Simulation summary

Within CCSD(T)//ωB97X-D3(BJ), the gas-phase dissociative electron attachment e⁻ + GeCl3(OEt) → GeCl3 + OEt⁻ (remark: not checked against measurements) is found to have a 0 K thermochemical threshold energy of 2.19 eV.